According to r2SCAN+D3(BJ), BeBrCl (Ima2) has a mean distance from Br to its 2 nearest neighbours of 2.190 Å.
At the PBE+D3(BJ) level, ordered BeI0.5Br1.5 (No. 8) shows a mean distance from Br to its 2 nearest neighbours of 2.190 Å and a mean distance from I to its 2 nearest neighbours of 2.409 Å.
At the PBE+D3(BJ) level, ordered AuBr0.75Cl0.25 (No. 44) shows a mean distance from Br to its 2 nearest neighbours of 2.431 Å.